Simulation summary

| compound | space group | method | mean distance from Se to its 8 nearest neighbours [Å] |
|---|---|---|---|
| Fr2Rb6TeSe3 | Fmm2 | r²SCAN | 3.578 |
| ordered Cs0.5Rb1.5Te0.5Se0.5 | I2_12_12_1 | HSE06 | 3.582 |